| compound | space group | case | theory | remark | result | expt. |
|---|---|---|---|---|---|---|
| K3RbCd4Cl12 | #229 | - | PBE | - | electron effective mass 0.25 m_e | - |
| GeSi5C6 | #156 | neutral Ge on the Si site (Ge_Si) (site 4 of 5), supercell size: 48 atoms | PBEsol | - | mean outward shift of the defect site's first shell of neighbours 0.063 Å; largest shift of a host atom 0.072 Å | - |
| 2H-GaAs(10-10) surface | - | 17.5 Å thick layer | PBE | - | calculated band gap 0.59 eV | bulk GaAs (cubic, F-43m): band gap 1.4 eV (298 K) |
| B2 IrAl | Pm-3m | (110) surface, 8.4 Å film | LDA | - | work function 5.31 eV | - |
| Hg2Zn4S5Se | #8 | neutral Hg vacancy (V_Hg) (next to 3 S and 1 Se), 36 atoms per supercell, pure elements as reference | SevenNet-l3i5+D3(BJ) (machine-learned potential) | - | formation energy 1.77 eV | - |
| AlVC2(11-20) surface | #160 | 8.1 Å thick layer | PBE | - | ionization potential 4.54 eV | - |
| Hf2NbZr3C3N3 | P31m | - | SevenNet-l3i5 (machine-learned potential) | - | volume 12.3 Å³/atom | - |
| ordered Hf0.25Ti0.75O2 | #121 | - | r²SCAN | doubtful: it includes the strain energy of another functional's geometry | energy of mixing from HfO2 and TiO2 in the P42/nmc structure -11.28 meV/atom | - |
| Ga3AlP2As2(010) surface | #8 | 7.9 Å thick layer | HSE06@PBE | - | ionization potential 5.65 eV | - |
| LiBiCl2Br2 | Cmmm | sheet, 5 layers | PBE0@PBE | - | ionization potential 7.74 eV | - |
| Rb2SnO2(100) surface | #19 | 5.9 Å thick layer | r2SCAN+D3(BJ) | - | surface energy 0.21 J/m2 | - |
| W2Mo2SeTe7 | Pm | Sb substituting for Te (site 5 of 7), 1 in 14 | r2SCAN+D3(BJ) | - | substitution energy 0.90 eV | - |
| VTa2NbC4 | #25 | - | PBEsol | - | density of states within about 0.4 eV of the Fermi level 0.416 states/eV per atom | - |
| tetragonal AgGaS2(110) surface | - | 10.0 Å thick layer | r²SCAN | - | calculated smallest direct gap 2.123 eV | bulk AgGaS2 (chalcopyrite, I-42d): band gap 2.69 eV (300 K, direct) |
| AgTlI2 | #140 | - | WC | - | formation energy -0.53 eV/atom | - |
| HfTaNbC3 | #107 | B substituting for C (B_C) (next to 4 Hf, 1 Nb and 1 Ta), with 16.7% boron | r²SCAN | - | density of states within about 0.4 eV of the Fermi level 0.295 states/eV per atom | - |